PET-MAD-S 1.6 (machine-learned potential) gives Zr substituting for Hf in HfSiO4 in I41/amd (1 in 6) an energy of substitution of 0.16 eV.
PET-OMat-S (machine-learned potential) predicts that the point defect Zn_In in ordered Sc0.75In0.25N in No. 47 (1 out of 4) has an energy of substitution of 0.51 eV.
PET-MAD-S 1.6 (machine-learned potential) predicts that the point defect N_C in GeSi4C in No. 8 (1 out of 6) has an energy of substitution of -0.36 eV.
DFT (LDA) predicts that Bi substituting for Ir (site 1 of 2) in WIr3O8 in Immm (1 in 6) (remark: doubtful: it includes the strain energy of another functional's geometry) has an energy of substitution of -0.25 eV.